Computed values

[DFT-PBEsol] H-terminated Si(100)-(2×1) (one H per dimer atom), band of the symmetric C-H stretch of CH2 bonded to C and Si (mixed with the symmetric C-H stretch of CH2 bonded to two C; one mode per cell) at the reacting site after the step Si-H* + Si(nPr)Cl3 → Si-Si(nPr)Cl2* + HCl, cell area 1.2 nm² (remark: the product may have lower forms): harmonic wavenumber = 2930 1/cm
[r²SCAN+rVV10] α-cristobalite SiO2(101) surface with 4.9 single silanol groups per nm², band of the bend of CH bonded to two C and Ru (mixed with the skeletal bend at CH bonded to two C and Ru; the 5th highest in wavenumber of 5 such; 6 modes per cell) at the reacting site after the step O-H* + Ru(EtCp)(dmpd) → O-Ru(EtCp)* + Hdmpd (dmpd = 2,4-dimethylpentadienyl), cell area 1.6 nm² (remark: such values missed their lab check in r2SCAN+rVV10; the product may have lower forms): harmonic band position averaged over modes with intensities as weights = 847 1/cm, harmonic wavenumber with deuterium substituted for hydrogen = 700 1/cm